First-principles data

| Crystal | Symmetry | System | Theory | Result |
|---|---|---|---|---|
| AuYTe$_{2}$ | Amm2 | - | HSE06 + SOC | conductivity-to-relaxation-time ratio (undoped, a direction, 300 K) 740 ×10¹⁸ per Ω m s; conductivity-to-relaxation-time ratio (undoped, a direction, 600 K) 740 ×10¹⁸ per Ω m s; conductivity-to-relaxation-time ratio (undoped, a direction, 900 K) 740 ×10¹⁸ per Ω m s; undoped conductivity σ along lattice vector b divided by scattering time τ at 300 K 770 ×10¹⁸ per Ω m s; undoped conductivity σ along lattice vector b divided by scattering time τ at 600 K 770 ×10¹⁸ per Ω m s; undoped conductivity σ along lattice vector b divided by scattering time τ at 900 K 760 ×10¹⁸ per Ω m s |
| BaSr2As2 | P-3m1 | electrons | r2SCAN + SOC | Seebeck coefficient α for a doping density of 1e+18/cm³ at 300 K -551 uV/K; Seebeck coefficient α for a doping density of 1e+19/cm³ at 300 K -355 uV/K; Seebeck coefficient α for a doping density of 1e+20/cm³ at 300 K -172 uV/K; Seebeck coefficient α for a doping density of 1e+21/cm³ at 300 K -59 uV/K |